At the r2SCAN+D3(BJ) level, v_{O}⁰ (site 3 of 4) in KH₃Cu₂S₂O₁₀ (#12) (36-atom simulation cell) shows a net spin moment of the cell of 4 μB and a largest spin moment on one atom of 0.716 μB.

At the DFT-PBEsol level, Sn_{Pt} (next to 2 Cu and 10 Pt) in Pt₇Cu (#225) (site fraction 1/28) shows a density of states within about 0.4 eV of the Fermi level of 1.056 states/eV per atom.

According to PBEsol+DMFT, Oᵢ⁰ in Mn₅PtNi₆ (#47) (24-atom simulation cell) has a largest lasting moment of a d shell in the paramagnet of 3.494 μB and a largest instantaneous moment of a d shell of 3.673 μB.

According to r2SCAN+SOC, the (010) surface of Sc4HfN5 (Immm) (8.9 Å film) has a density of states within about 0.2 eV of the Fermi level of 0.143 states/eV per atom.